According to DFT (r2SCAN), GaCuIrMn (F-43m) has an interband contribution to ε_2 at 3 eV of 12 and an interband contribution to ε_2 at 5 eV of 9.0.

At the DFT (r2SCAN) level, Zn6AgCu (Pmm2) shows a modulus of rigidity (G) of 49.4 GPa, an elastic modulus of 129 GPa, a ν of 0.30, a ρ of 8.37 g/cm3, an inverse volume compressibility of 108 GPa and a universal anisotropy of 0.21.

At the DFT (r2SCAN) level, TlAgCa (P-6m2) shows an ε_1 at 633 nm of -11 and an ε_2 at 633 nm of 15.

At the r2SCAN+rVV10 shifted to the HSE06 gap level, UHSBr (R3m) shows a theoretical optical absorption onset relative to E_g of 0.42 eV, an energy at which direct absorption first reaches 10 per micrometre of 2.70 eV, an α_dir(589 nm) of 0.00 per μm and a η_max of an ideal 0.5 μm thick solar cell (direct transitions only) of 7.3 %.